First-principles data

transition-state theory on HSE06-D3(BJ)//r²SCAN+rVV10 run on amorphous SiO2 with 4.1 OH per nm², reaction CoCp(CO)2 → Co(C5H5)(CO)* + CO (CoCp(CO)2 = dicarbonyl(cyclopentadienyl)cobalt) at a full inhibitor layer of bis(dimethylamino)dimethylsilane (bound by SiMe2(NMe2)2 + H* → SiC4H12N* + C2H7N; 2.1 per nm²), 1.45 nm² cell, gas at 10 Pa (remark: not checked against measurements; its electronic state is in doubt; one patch of a glass that a learned potential made; the slab has a lower form; with estimated vibrations) finished: log10(r_net / s⁻¹) per site at 150 °C, competing reactions neglected = -17.2, log10(r_net / s⁻¹) per site at 250 °C, competing reactions neglected = -13.9, log10(r_net / s⁻¹) per site at 350 °C, competing reactions neglected = -11.7
transition-state theory on ωB97M-V//r²SCAN+rVV10 run on OH-terminated amorphous HfO2 (6.7 OH nm⁻²), reaction Hf(NMe2)4 → HfC8H24N4(H)* (in which the surface's O-H bond parts, with what it took from the surface in brackets; Hf(NMe2)4 = tetrakis(dimethylamido)hafnium) at a full inhibitor layer of FC6H4NH2 (bound by FC6H4NH2 + OH* → C6H5NF* + H2O; 3.3 per nm²), 1.19 nm² periodic slab, gas held at 10 Pa (remark: not checked against measurements; one patch of a glass that a learned potential made; the product can fall back, so it assumes a further step that takes 1 s; with estimated vibrations) finished: log10(r_net / s⁻¹) per site at 150 °C, competing reactions neglected = -12.4, log10(r_net / s⁻¹) per site at 250 °C, competing reactions neglected = -14.0, log10(r_net / s⁻¹) per site at 350 °C, competing reactions neglected = -15.1
rev-vdW-DF2//r²SCAN+rVV10 run on clean c-TaN(100), distorted, inhibitor layer of trimethoxy(propyl)silane (bound by Si(nPr)(OMe)3 → SiC6H15O3* + ½ H2), cell footprint 1.54 nm² (remark: r2SCAN+rVV10 missed its lab check on layers' densities and losses; its electronic state is in doubt) finished: reaction energy per newly adsorbed molecule as the surface density rises from 0 to 0.6 molecules/nm² = -2.54 eV
HSE06-D3(BJ)//r²SCAN+rVV10 run on hydroxylated ZrO2(-111) in the monoclinic phase, with 4.5 bridging OH/nm², reaction O-H* + MoCl5 → O-MoCl4* + HCl at a full inhibitor layer of trimethoxy(propyl)silane (bound by Si(nPr)(OMe)3 + H* → SiC5H13O2* + CH4O; 2.3 per nm²), less one molecule per cell,, cell footprint 1.33 nm² (remark: not checked against measurements; other bonds change too) finished: transition-state energy relative to the separated reactants = -2.83 eV, ETS(inhibited) − ETS(uninhibited), each at its best site = -0.39 eV, ΔEr for forming the adsorbed products from the non-interacting reactants = -3.17 eV, net reaction energy with reactants and products at infinite separation = -3.02 eV
optB88-vdW//r²SCAN+rVV10 run on amorphous MoO3 with 4.1 OH per nm² (a model of molybdenum's native oxide), reaction Ru(EtCp)2 → C14H17Ru* + H* (by C-H scission; Ru(EtCp)2 = bis(ethylcyclopentadienyl)ruthenium) at a full inhibitor layer of acetic acid (bound by AcOH + OH* → C2H3O2* + H2O; 4.1 per nm²), 1.46 nm² cell (remark: not checked against measurements; a structure isn't fully relaxed; its electronic state is in doubt; one patch of a glass that a learned potential made; other bonds change too; the reference layer relaxed to a lower form) finished: activation barrier from the adsorbed state = 0.83 eV
r²SCAN+rVV10 run on amorphous Al2O3 with 7.2 OH per nm², carrying the product of O-H* + RuCp2 → O-Ru(C5H5)* + CpH, reaction Ru(C5H5)* + H2 → RuH* + CpH, 1.11 nm² cell (remark: not checked against measurements; a lower path may exist; one patch of a glass that a learned potential made; the slab has a lower form) finished: transition-state energy relative to the separated reactants = 1.09 eV
rev-vdW-DF2//r²SCAN+rVV10 run on clean (111) surface of copper, reaction CCTBA → Co2(CO)5(C6H10)* + CO* (CCTBA = dicobalt hexacarbonyl tert-butylacetylene) at a full inhibitor layer of aniline (bound by aniline → C6H6N* + ½ H2; 5.4 per nm²), less one molecule per cell,, cell footprint 1.48 nm² (remark: not checked against measurements; a higher saddle may lie on the way; a surface atom is drawn up, over an unknown barrier; an unconfirmed saddle) finished: transition-state energy relative to the separated reactants = 2.20 eV, activation barrier from the adsorbed state = 2.93 eV
RPBE//r²SCAN+rVV10 run on clean (110) surface of molybdenum, reaction Hf(MeCp)2Me2 → Hf(MeCp)2Me* + Me* (Hf(MeCp)2Me2 = dimethylbis(methylcyclopentadienyl)hafnium), cell footprint 1.12 nm² (remark: r2SCAN+rVV10 missed its lab check on barriers; from a constrained structure, not a true saddle) finished: transition-state energy relative to the separated reactants = 0.62 eV
transition-state theory on optB88-vdW//r²SCAN+rVV10 run on bare W(110), reaction Ru(EtCp)2 → C14H17Ru* + H* (by C-H scission; Ru(EtCp)2 = bis(ethylcyclopentadienyl)ruthenium) at a full inhibitor layer of aniline (bound by aniline → C6H6N* + ½ H2; 2.7 per nm²), 1.48 nm² cell, gas at 10 Pa (remark: not checked against measurements; assumes that the H is carried off; the inhibitors move aside, over an unknown barrier; with estimated vibrations) finished: log10(r_net / s⁻¹) per site at 150 °C, competing reactions neglected = -6.8, log10(r_net / s⁻¹) per site at 250 °C, competing reactions neglected = -5.8, log10(r_net / s⁻¹) per site at 350 °C, competing reactions neglected = -5.2
r²SCAN+rVV10 run on clean (0001) surface of cobalt, dicarbonyl(cyclopentadienyl)(ethyl)ruthenium adsorbed, cell footprint 0.84 nm² finished: shortest C–Co distance between the molecule and the surface (C in the molecule, Co in the surface) = 1.84 Å, shortest Ru–Co distance between the molecule and the surface (Ru in the molecule, Co in the surface) = 2.67 Å, shortest O–Co distance between the molecule and the surface (O in the molecule, Co in the surface) = 2.10 Å, largest C-O bond stretch on adsorption = 9 %, total Bader charge of the adsorbed molecule = -1.07 e
ωB97M-V//r²SCAN+rVV10 run on Si-H/NH-terminated β-Si3N4(0001) (6.0 and 6.0 nm⁻², respectively), MoCl5 adsorbed, cell footprint 1.50 nm² (remark: not checked against measurements; includes a rearrangement of the surface; the adsorbed molecule has a nearly broken bond) finished: energy of molecular adsorption, with negative values meaning bound = -1.95 eV
rev-vdW-DF2//r²SCAN+rVV10 run on wurtzite-type CoO(0001) surface with a bridging OH coverage of 5.7 nm⁻² (model of the native oxide of Co), (1,3-cyclohexadiene)(p-cymene)ruthenium adsorbed, cell footprint 1.40 nm² (remark: not checked against measurements; this method nearly closes the oxide's gap) finished: energy of molecular adsorption, with negative values meaning bound = -0.95 eV
r²SCAN+rVV10 run on bare TiN(100) slab, reaction C4H7O2* → C3H7* + CO2 at a full inhibitor layer of butanoic acid (bound by nPrCOOH → C4H7O2* + ½ H2; 5.6 per nm²), cell footprint 1.78 nm² (remark: this method missed its lab check on layers' densities and losses) finished: energy change of reaction, with the products still adsorbed = 2.45 eV, overall reaction energy to the desorbed, non-interacting products = 2.90 eV, energy cost of desorbing the volatile by-product = 0.45 eV
transition-state theory on rev-vdW-DF2//r²SCAN+rVV10 run on (0001)-oriented 4H-SiC whose topmost Si atoms each carry one chemisorbed H, (1-ethyl-1,4-cyclohexadiene)(ethylbenzene)ruthenium adsorbed, cell footprint 0.98 nm² (remark: not checked against measurements; crowded by its periodic images; on the hexagonally stacked one of this polytype's two terraces) finished: Arrhenius activation energy Ea,des for desorption of the intact molecule, T = 250 °C = 0.62 eV, log10 of the rate coefficient for molecular desorption in s⁻¹ at 150 °C = 10.5, log10 of the rate coefficient for molecular desorption in s⁻¹ at 250 °C = 11.9, log10 of the rate coefficient for molecular desorption in s⁻¹ at 350 °C = 12.8
r²SCAN+rVV10 run on adsorbate-free (111) surface of CoSi2 whose outermost trilayer is Si-Co-Si, reaction Ru(tmm)(CO)3 → Ru(tmm)(CO)2* + CO* (with further changes of bonds; Ru(tmm)(CO)3 = tricarbonyl(trimethylenemethane)ruthenium), cell footprint 1.10 nm² (remark: this method missed its lab check on barriers; a higher saddle may lie on the way; a lower path may exist) finished: transition-state energy relative to the separated reactants = -1.99 eV
optB88-vdW//r²SCAN+rVV10 run on Si(100)-(2×1), with one H on each dimer atom, carrying the product of Si-H* + Ru(EtCp)(dmpd) → Si-Ru(EtCp)* + Hdmpd, reaction Ru(EtCp)* + H2 → RuH* + EtCpH, cell footprint 1.18 nm² (remark: not checked against measurements; other bonds change too; the reference surface relaxed to a lower form) finished: ΔEr for forming the adsorbed products from the non-interacting reactants = -0.95 eV, net reaction energy with reactants and products at infinite separation = 1.41 eV, energy cost of desorbing the volatile by-product = 2.37 eV
transition-state theory on rev-vdW-DF2//r²SCAN+rVV10 run on bare Ru(0001), tricarbonyl(trimethylenemethane)ruthenium adsorbed on a full inhibitor layer of 1-hexene (bound by BuCHCH2 → C6H11* + ½ H2; 4.4 per nm²), 1.57 nm² cell, gas at 10 Pa (remark: not checked against measurements; with estimated vibrations) finished: log10 θ_mol,eq (fractional, non-reactive) at 250 °C = -10.3
optB88-vdW//r²SCAN+rVV10 run on 2×1-reconstructed Ge(100) with both atoms of each dimer terminated by one H apiece, reaction Ge-H* + Hf(NMe2)4 → Ge-NMe2* + HfH(NMe2)3 (Hf(NMe2)4 = tetrakis(dimethylamido)hafnium), cell footprint 1.28 nm² (remark: r2SCAN+rVV10 missed its lab check on barriers; a lower path may exist) finished: activation barrier from the adsorbed state = 1.00 eV, transition-state energy relative to the separated reactants = 0.15 eV
rev-vdW-DF2//r²SCAN+rVV10 run on bare NiAl(110) slab, reaction Ru(dmbd)(CO)3 → C9H9O3Ru* + H* (by C-H scission; Ru(dmbd)(CO)3 = tricarbonyl(2,3-dimethylbutadiene)ruthenium), cell footprint 0.92 nm² (remark: r2SCAN+rVV10 missed its lab check on barriers; other bonds change too) finished: transition-state energy relative to the separated reactants = -0.18 eV
optB88-vdW//r²SCAN+rVV10 run on clean (111) surface of rhodium, reaction Hf(NMe2)4 → C8H23HfN4* + H* (by C-H scission; Hf(NMe2)4 = tetrakis(dimethylamido)hafnium) at a full inhibitor layer of aniline (bound by aniline → C6H6N* + ½ H2; 3.0 per nm²), cell footprint 0.99 nm² (remark: not checked against measurements; its electronic state is in doubt; r2SCAN+rVV10's magnetism here may be an artefact) finished: transition-state energy relative to the separated reactants = -0.16 eV, activation barrier from the adsorbed state = 1.17 eV, ETS(inhibited) − ETS(uninhibited), each at its best site = 2.64 eV
HSE06-D3(BJ)//r²SCAN+rVV10 run on OH-terminated amorphous InGaZnO4 (6.9 OH nm⁻²), (cyclopentadienyl)tris(dimethylamido)hafnium adsorbed, cell footprint 1.16 nm² (remark: not checked against measurements; one patch of a glass that a learned potential made; the slab has a lower form) finished: energy of molecular adsorption, with negative values meaning bound = -2.48 eV
transition-state theory on r²SCAN+rVV10 (no better than guessing on published processes) run on bare Mo(110) vs. a-Ta2O5 (4.7 OH/nm²), initial uptake of dicarbonyl(methylcyclopentadienyl)(nitrosyl)molybdenum with no inhibitor, precursor pressure of 10 Pa (remark: this method missed its lab check on sticking probabilities; first steps on ideal surfaces, not a film's selectivity; one patch of a glass that a learned potential made; the slab has a lower form; this approach missed its lab check on selectivity; uptake on Mo(110) may be too high; uptake on Ta2O5 may be too high) finished: lg of the substrate-to-substrate uptake rate ratio, Mo(110) divided by Ta2O5, T = 150 °C = 5.0, lg of the substrate-to-substrate uptake rate ratio, Mo(110) divided by Ta2O5, T = 250 °C = 5.2, lg of the substrate-to-substrate uptake rate ratio, Mo(110) divided by Ta2O5, T = 350 °C = 5.2